First-principles data

Q: What does PBEsol on HSE06 geometries give for O-site C (C_O) in monoclinic ZrO₂ (charge +3, spin 1/2, on the O site with 3 Zr at a mean 2.09 Å, about C1 symmetry, nucleus: Zr with 6 O at 2.03 to 2.32 Å and 1 C at 2.48 Å, 2.48 Å from the atom with the most spin) (remark: the isotropic part lacks core polarization)?
A: The axial hyperfine parameter b of ⁹¹Zr (defined by A∥ = a + 2b) is -7.76 MHz.

Q: What does PBEsol on HSE06 geometries give for Hf-site Al (Al_Hf) in ordered Hf₀.₅Zr₀.₅O₂ in Pc (polar orthorhombic phase, Hf and Zr in alternate (001) planes, charge +1, spin 1, about C1 symmetry, nucleus: Zr with 7 O at 2.04 to 2.29 Å, 3.8 Å from the atom with the most spin) (remark: a lower, rearranged state exists; the isotropic part lacks core polarization)?
A: The axial hyperfine parameter b of ⁹¹Zr (defined by A∥ = a + 2b) is -0.20 MHz.

Task: estimate the HSE06 hybrid DFT result for Zr at an interstitial site (Zrᵢ) in diamond cubic Si (charge 0, spin 1, about C3v symmetry, nucleus: Zr with 10 Si at 2.48 to 2.83 Å, part of the defect and with the most spin) (remark: hardly checked against measurements for such a metal; the ground state is unsure; not fully relaxed; the orbital term is left out, and may be large; the isotropic part lacks core polarization).
Answer: axial hyperfine parameter b of ⁹¹Zr (defined by A∥ = a + 2b) 2.95 MHz

Task: estimate the PBEsol on HSE06 geometries result for a vacancy of Si in ZrSiO4 in I41/amd (charge -3, spin 1/2, about Cs symmetry, nucleus: Zr with 8 O at 1.98 to 2.41 Å, 2.15 Å from the atom with the most spin) (remark: this charge is never the stable one; the isotropic part lacks core polarization).
Answer: axial hyperfine parameter b of ⁹¹Zr (defined by A∥ = a + 2b) -2.10 MHz